SrB$_2$O$_3$F$_2$ [P6$_3$cm], wavelength: 1064 by crystal optics for second-harmonic generation (r2SCAN's bands, shifted to HSE06's gap) => walk-off angle along the optimal phase-matching direction at 1064 nm 0.4 degrees, birefringence (λ = 1064 nm) 0.014, min. phase-matched λ$_{2ω}$ 426 nm